formula; functional; result
S-on-Si defect in atomic layer 1 (site 1, next to 4 Si atoms) of the Si/amorphous Ti₀.₃₃Si₀.₆₇ junction, sample 2; HSE06 + SOC; "E_seg (bulk → site) -1.82 eV; change in n-type Schottky barrier height -0.488 eV"
Si-site Ga at the junction of amorphous Ti₀.₅₀(Si,Ge)0.50 with Si₀.₅Ge₀.₅ (wide sample no. 6, plane 2, site no. 3, local environment: 2 Ge, 2 Si); HSE06 (VASP, unrelaxed, spin: True); "E_seg (bulk → site) -0.43 eV; change in n-type Schottky barrier height 0.262 eV"
Ga for Si in plane 4 (site 4, with 4 Si as neighbours) at a contact of amorphous Ti0.50Si0.50 on Si, sample 9; HSE06 + SOC; "E_seg (bulk → site) -1.23 eV; change in n-type Schottky barrier height 0.621 eV"
antimony dopant replacing germanium at site 6 of atomic plane 4 (coordinated by 2 Ge and 2 Si) at the interface between Si₀.₅Ge₀.₅ and amorphous Ti₀.₅₀(Si,Ge)0.50, wide sample 6; r2SCAN (VASP, relaxed, k points: 3, spin orbit: False); "E_seg (bulk → site) -0.72 eV; change in n-type Schottky barrier height -0.428 eV; change in volume relative to the undoped structure 8.74 Å3"
P-on-Si defect in atomic layer 2 (site 1, next to 4 Si atoms) of the Si/amorphous Ni₀.₅₀Si₀.₅₀ junction, sample 3; r2SCAN (our DFT code, on VASP's structure, k points: 4); "E_seg (bulk → site) -1.00 eV; change in n-type Schottky barrier height -0.559 eV"
S substituting for Ge in plane 3 at the interface of amorphous Ti₀.₆₂(Si,Ge)0.38 on Si₀.₅Ge₀.₅ (site 3, with 1 Ti, 1 Ge and 2 Si neighbors, sample 3); r2SCAN (our DFT code, on VASP's structure); "E_seg (bulk → site) -2.12 eV; change in n-type Schottky barrier height -0.440 eV"
C_Si in the film at the a-Ti₀.₃₃Si₀.₆₇/Si interface (sample 1, site 12, neighbors: 4 Ti, 4 Si); HSE06 + SOC; "E_seg (bulk → site) -0.26 eV; change in n-type Schottky barrier height 0.078 eV"
B for Si in plane 5 (site 2, with 4 Si as neighbours) at a contact of amorphous Ti0.50Si0.50 on Si, sample 20; HSE06 + SOC; "E_seg (bulk → site) -0.43 eV; change in n-type Schottky barrier height 1.362 eV"